Calculations on Ga5InPd in P4/mmm with r²SCAN yield a Pd 4d partial density of states at the Fermi level per eV per Pd atom of 0.23, an In 5s partial density of states at the Fermi level per eV per In atom of 0.10, an In 5p partial density of states at the Fermi level per eV per In atom of 0.26, a Ga 4s partial density of states at the Fermi level per eV per Ga atom of 0.11 and a Ga 4p partial density of states at the Fermi level per eV per Ga atom of 0.33.